Computed values

[PBEsol+D3(BJ)] InCu3Ga4O8 (Pmm2, no. 25): calculated E_gap (HOMO-LUMO) = 0.000 eV
[DFT (PBEsol)] Ge8S3Se4Te (Cm, no. 8), neutral Ge vacancy (V(Ge)) (site 2 of 8), cell size N_atoms = 48: calculated largest energy gap near the Fermi level = 0.254 eV, calculated E_gap (HOMO-LUMO) = 0.000 eV
[N12] cubic SnTe, Sn-site Tl (Tl(Sn)), 1/16 substitution (remark: doubtful: it includes the strain energy of another functional's geometry): substitution energy = 0.25 eV
[HSE06 hybrid DFT] Rh7In3 (C2/m), (100) surface, 13.7 Å film: workfunction = 4.58 eV
[r2SCAN+D3(BJ)] ScAgP2Se6 (P-31c, no. 163), free-standing 2D crystal, 4-layer: electron affinity (EA) = 4.08 eV
[DFT-LDA] D022 TiAl3 (I4/mmm, no. 139), Ti-site Au (Au(Ti)), 1/9 substitution (remark: doubtful: it includes the strain energy of another functional's geometry): substitution energy = 1.43 eV
[DFT (PBEsol)] Sc3CoAl5 (Amm2, no. 38), neutral Sc-on-Al antisite defect (Sc(Al)) (6-fold site), 36 atoms per supercell, pure elements as reference: formation energy E_f = 0.91 eV
[HSE06 hybrid DFT] Mo2Ru3Co3 (Amm2), neutral Mo vacancy (site 1 of 2), 32-atom cell: near-Fermi-level density of states (DOS, window half-width ≈ 0.4 eV) = 0.622 states/eV per atom
[RPA@r2SCAN] CrWB8 (Pmmm): formation energy per atom = -0.17 eV atom⁻¹
[HSE06 hybrid DFT] Cd2SnO4 (Pbam, no. 55), (010) surface plane, film thickness 9.9 Å: calculated bandgap = 2.13 eV
[PET-MAD-S 1.6+D3(BJ) (machine-learned potential)] InGa3BP5 (R3m, no. 160), (11-20) surface plane, film thickness 7.6 Å: surface energy = 0.78 J m-2
[HSE06+D3(BJ)] SiSSe (C2/m, no. 12), Si-site B (B(Si)), 1/12 substitution: calculated largest energy gap near the Fermi level = 2.513 eV, total spin magnetic moment of the cell = 1 μB, maximum site-projected spin moment = 0.201 μB